Calculated properties

We ran MACE-MPA-0 (machine-learned potential) on RbGaOSe (Pmm2) and found that its heat of formation is -1.22 eV atom⁻¹.
We ran PBE on Bi1 O6 Sr2 Ta1 (Pmm2) (remark: doubtful: it includes the strain energy of another functional's geometry) and found that its heat of formation is -2.44 eV atom⁻¹.
We ran LDA on Cd1 Ge1 Se2 (P-6m2) (remark: doubtful: it includes the strain energy of another functional's geometry) and found that its heat of formation is -0.05 eV atom⁻¹.
When Au1 In2 Pd2 (P3m1) is calculated with PET-OMat-S (machine-learned potential), the heat of formation is -0.40 eV atom⁻¹.